{"formula": "monoclinic AlHf5Sn2", "sg": "C2/c", "case": "neutral point defect Sn_Al, 32-atom host supercell", "xc": "PBEsol", "DOS within ~0.4 eV of EF [states/eV per atom]": 0.794}